Computed values

## tetragonal BaRh2GeAs [I4mm], +3% biaxial strain in the (001) plane
vdW-DF2 results
DOS near E_F (about ±0.2 eV): 0.792 states/eV per atom
strain-induced change in total energy: 11.41 meV/atom
mean in-plane normal stress in the tension-positive convention: 2.119 GPa

## tetragonal LiLa2AgO2Se2 [P-4m2]
HSE06 results
computed band gap: 3.00 eV

## monoclinic Sn3S4Se2 [Cm]
rVV10 results
remark: doubtful
conduction-band effective mass: 0.33 m0

## monoclinic Hg3ZnSe2STe [Cm]
r²SCAN results
Γ-point frequency of the computational cell's topmost phonon branch: 267.5 cm^-1
enthalpy of mixing ΔH_mix from the R3m end members Hg3ZnS3Te and Hg3ZnSe3Te: 2.331 meV/atom

## Hg2ZnSeTe2 [Imm2], -1.2% uniaxial strain along [100]
r2SCAN+D3(BJ)+SOC results
strain-induced change in total energy: 0.655 meV/atom
σ (uniaxial, tension positive): -0.580 GPa

## monoclinic chromium indium gallium oxide (Cr2InGaO6) [Pm]
HSE06 results
remark: doubtful: the cells may differ in a second way, such as a distortion that only some of them made, so their differences needn't come from the stated change; without LO-TO splitting
top zone-centre optical mode: 767 cm^-1

## tetragonal ruthenium zinc aluminum germanide (Ru4Zn2AlGe) [P4/mmm]
SevenNet-l3i5 (machine-learned potential) results
elastic stiffness coefficient c44: 59.85 GPa
VRH Poisson's ratio: 0.372
longitudinal wave speed c_L in a polycrystal: 5.158 km s⁻¹
S-wave velocity of the polycrystalline material: 2.330 km s⁻¹
θ_D from the mean sound velocity: 325.8 K

## YCoSi [P4/nmm]
r2SCAN+rVV10 results
magnetization M: 0.09 Bohr magnetons per atom

## L12 TiRh3
PBEsol results
remark: without LO-TO splitting
top zone-centre optical mode: 224 cm^-1

## monoclinic Pb3ZnSeTe3 [Pm]
MACE-MPA-0 (machine-learned potential) results
heat of formation: -0.38 eV/atom

## orthorhombic barium thallium oxide (Ba2Tl2O5) [Ima2], +2.4% biaxial strain in the (001) plane, other dimensions held
PET-MAD-S 1.6 (machine-learned potential) results
strain-induced change in total energy: 12.60 meV/atom
mean in-plane normal stress in the tension-positive convention: 4.338 GPa

## Al2InGa2As5 [Cm], -1.2% biaxial strain in the (010) plane
r²SCAN results
mean atomic volume: 23.4 Å³/atom